Computed values

* LaB3O6 (space group C2/c, monoclinic): HSE06 calculated band gap 7.40 eV
* CaCu2P2 (space group P4/nmm, tetragonal): r2SCAN absorption of a small sphere in water (400 to 700 nm) 15 μm²/μm³, absorption of a small sphere in water (700 to 1350 nm) 7.6 μm²/μm³
* ordered YGa0.5Al0.5 (space group P21/m, monoclinic): r2SCAN elastic constant (C46) 10.0 GPa
* CaFe3O(PO4)3 (space group P21/m, monoclinic): r²SCAN+U bulk modulus 102 GPa
* double perovskite LiBa2ReO6: r2SCAN electron density of states mass 2.4 m_e, effective density of conduction states at 300 K 9.1e+19 per cm³, distance to the next conduction band 0.84 eV, hole mass 2.7 m_e, hole density of states mass 8.9 m_e, effective density of valence states at 300 K 6.6e+20 per cm³
* Na2Cr2SnSe6 (space group C2/m, monoclinic): r2SCAN sizes of spin moments (with spin-orbit coupling, Cr) 2.91 μB
* Sr2YbNbO6 (space group P21/c): r2SCAN nearest neighbours (Nb–O) 1.99 Å, nearest neighbours (Yb–O) 2.20 Å, nearest neighbours (Sr–O) 2.52 Å
* EuNi9Si2 (space group I41/amd, tetragonal), Eu-151 Mossbauer data: r2SCAN isomer shift against EuF3 (Eu) -3.4 mm/s, quadrupole coupling (Eu) 2.49 mm/s, field gradient Vzz (Eu) 1.98 ×10²¹ V/m², field gradient's asymmetry (Eu) 0.00
* ScHfPdPt (space group F-43m): r2SCAN states at the Fermi level 0.76 per eV per atom
* Hf2Ni2Al (space group Cmmm): r2SCAN formation energy -0.53 eV per atom
* Ti4Rh7Ge6 (space group Im-3m, cubic): r2SCAN states at the Fermi level per eV per atom of its element (Ti 3d) 0.73, states at the Fermi level per eV per atom of its element (Rh 4d) 0.28, states at the Fermi level per eV per atom of its element (Ge 4s) 0.027, states at the Fermi level per eV per atom of its element (Ge 4p) 0.073
* BaCa(SeO4)2 (space group R-3, rhombohedral): r2SCAN mean Bader charge (Ba) 1.70 e, mean Bader charge (Ca) 1.68 e, mean Bader charge (Se) 2.95 e, mean Bader charge (O) -1.16 e
* Cu3Ga3Te4Se2 (space group C2): r²SCAN+rVV10 shear modulus 29.1 GPa, Young's modulus 75.5 GPa, Poisson ratio 0.30, density 5.90 g/cm³, hydrostatic bulk modulus 61.8 GPa, universal anisotropy index 0.74
* K2Na2P4O12·2H2O (space group P-1, triclinic): r2SCAN elastic constant (C11) 44.7 GPa, elastic constant (C12) 14.2 GPa, elastic constant (C13) 21.2 GPa, elastic constant (C22) 44.0 GPa, elastic constant (C23) 22.2 GPa, elastic constant (C33) 48.8 GPa
* C17H12N2O (space group P-1, triclinic): r²SCAN+rVV10 formation energy 0.04 eV per atom
* Li4Zn2F9 (space group P-3c1, trigonal): r2SCAN volume 9.8 Å³ per atom
* C22H24N6O12Zn2 (space group P-1, triclinic): r²SCAN+rVV10 volume 9.1 Å³ per atom
* CaLaAg4 (space group Imm2, orthorhombic): r2SCAN nearest neighbours (Ag–Ag) 2.76 Å, nearest neighbours (La–Ag) 3.24 Å, nearest neighbours (Ca–Ag) 3.25 Å
* Mg4GeSe6 (space group Cc): r²SCAN + SOC valence spin splitting 0.00 meV, valence spin splitting coefficient α 0.09 eV Å, conduction spin splitting 0.00 meV
* Na3Ca3GaSb4 (space group P63mc): r²SCAN+rVV10 mean Bader basin volume (Na) 11.1 Å³, mean Bader basin volume (Ca) 15.9 Å³, mean Bader basin volume (Ga) 18.5 Å³, mean Bader basin volume (Sb) 55.7 Å³
* Ag5Al4 (space group I4/mmm, tetragonal): r2SCAN absorption of a small sphere in water (400 to 700 nm) 13 μm²/μm³, absorption of a small sphere in water (700 to 1350 nm) 2.5 μm²/μm³
* Cs2NbF6 (space group Cmcm, orthorhombic): r2SCAN electron density of states mass 28 m_e, effective density of conduction states at 300 K 3.7e+21 per cm³, distance to the next conduction band of its spin 0.00 eV, distance to the conduction bottom of the other spin 0.50 eV, hole mass 28 m_e, hole density of states mass 16 m_e
* NaICl3 (space group C2/m, monoclinic): r²SCAN+rVV10 volume 26.3 Å³ per atom
* PtZn2Al (space group Pmmn): r2SCAN quadrupole coupling size (Al) 3.96 MHz, highest NQR line (Al) 1.19 MHz